First-principles data

Task: estimate the RPBE ΔSCF on r²SCAN+rVV10 geometries result for a surface Ir atom (bonded to H and 9 Ir, and to B of the adsorbate; 1.1 Å below the adsorbate-free surface's top heavy atom) beside reacted B2H6 (split into B2H4 (on Ir and O) and 2 × H (on Ir)) on Ir(111)-(2×2) with 0.25 ML of O in fcc sites (coverage 0.98 per nm²) (remark: its lab check passed, but had no case like this; other products may be lower).
Answer: iridium 4f7/2 electron binding energy below the Fermi level after calibration against a single experimental peak 60.51 eV and Ir 4f7/2 BE shift from the substrate signal -0.30 eV